* GaAs, point defect Bi_Ga, charge +2, atom: As with 3 Ga at 2.48 Å and 1 Bi at 2.70 Å, 2.7 Å from the defect: HSE06 ΔSCF on r2SCAN geometries (remark: such values missed their lab check; one k-point can split like atoms by about 0.3 eV) As 3d BE shift vs. pristine crystal 0.94 eV